formula & symmetry & system & functional & remark & result \\
\hline
(Y, Cl) co-doped anatase TiO2 (2 Y_Ti + 2 Cl_O in 8 f.u.) & - & lowest arrangement found, stress-free & r2SCAN+rVV10 & this method missed its lab check; functionals give different forms of the anatase cell; these methods wrongly put other TiO2 phases below rutile & energy relative to rutile 22.6 meV per formula unit \\
initially bare amorphous InGaZnO4 surface at an adsorbed HBr coverage of 1.7 nm⁻² & - & 1.16 nm² cell & r2SCAN+rVV10 & a rebuilt layer, which a real surface needn't reach; one patch of a glass that a learned potential made & mean Bader charge before modification of surface O bonded to 1 H of the added atoms -1.20 e; final-state mean Bader charge of surface oxygen bonded to 1 added H -1.23 e; mean length of the intact back bonds to Ga, In before the modification (surface O bonded to 1 H of the added atoms) 1.864 Å; mean length of the intact back bonds to Ga, In after the modification (surface O bonded to 1 H of the added atoms) 1.930 Å \\
4H-silicon carbide & P63mc & Cr_C, 4H polytype, quasi-cubic (k) C site, charge +1, 3 unpaired electrons, Cr relaxed off the site, like an interstitial beside a vacancy, no free-carrier scattering, 1e20 defects/cm³, 300 K, relaxation-time approximation & PBEsol (partly with r2SCAN force constants) + T-matrix and Boltzmann transport & the same calculation in r2SCAN missed its lab check on dopants that give free carriers; the defect's scattering is probably a little low; leaves out scattering by the defect's spin or reorientation; from a small supercell, whose images affect the defect strongly & frequency up to which the spectral thermal conductivity integrates to 50% of κ_lat 2.3 THz; phonon mean free path ℓ at which the normalised accumulated κ is 50% 1400 nm \\
Σ5 (210)[001] symmetric tilt grain boundary in L12 Al3Sc & - & - & r2SCAN + Landauer transport & this method missed its lab check on pure metals' clean boundaries & AR 1.54 fΩ m²; average electron reflection coefficient 47.0 %; area-normalized Landauer conductance 0.3054 ×10¹⁵ S/m² \\
a-InGaZnO (In:Ga:Zn = 3:2:1) & - & O atom (neighbours Ga at 1.84 Å (which has 3 O), In at 2.05 Å (6 O), In at 2.28 Å (6 O); 3.01 Å from the defect) at an O vacancy (charge +1; the missing O was bonded to 2 In, 1 Ga and 1 Zn; nearest metals Ga at 2.0 Å, Zn at 2.5 Å, In at 2.7 Å, In at 3.1 Å and In at 3.6 Å) & r²SCAN & a learned potential made the glass; it may ionize in a larger cell; this form is never the stable one in HSE06 & s-channel spin population in the atom's projector augmented-wave sphere 0.007 electrons; p spin population ρp inside the atom's PAW sphere 0.036 electrons \\
amorphous SiO2 with 4.1 OH per nm² & - & C atom (in a molecule with no bond to the surface; bonded to 3 H and Hf; C-Hf 2.27 Å) of intact adsorbed HfCp2Me2, coverage 0.69 per nm² & PBEsol ΔSCF on r2SCAN+rVV10 geometries & not checked against measurements; one small patch, and a learned potential made the glass; the surface is metastable, as it has a lower form & core-level C 1s binding-energy shift (relative to C bonded to 3 H and Hf in gaseous HfCp2Me2) 0.12 eV \\
zinc-blende aluminum phosphide & - & Sb_Al, charge +2 & PBEsol (partly with r2SCAN force constants) + T-matrix & not checked against measurements; the defect's scattering is probably a little low; a weak resonance can come from the cell's size & phonon-scattering resonance frequency f_res 2.4 THz \\
β-Si3N4(0001) with 6.0 Si-H and 6.0 NH per nm² & - & reaction Si-H* + BuSH → Si-SBu* + H2 (BuSH = butanethiol), 1.50 nm² cell, gas at 10 Pa & transition-state theory on ωB97M-V//r2SCAN+rVV10 & r2SCAN+rVV10 missed its lab check on sticking probabilities & Arrhenius Ea of the reaction from the adsorbed state at 250 °C 2.25 eV; log10 of the forward rate constant from the adsorbed state (s⁻¹) at 250 °C -10.0; log10(k_rev/s⁻¹) at 250 °C -13.3; log10 of the reaction probability at 250 °C -21.7 \\